Compound  System  Functional  Shortest bond from adsorbate N to surface Re [Å]  Largest change in Hf-N bond length on adsorption [Å]  Largest change in C-H bond length on adsorption [Å]  Largest change in C-N bond length on adsorption [Å]
TDMAH adsorbed on clean Re(0001)  coverage 0.95 × 10¹⁴ cm⁻², molecular state  r2SCAN+rVV10  2.31  0.097  0.016  0.015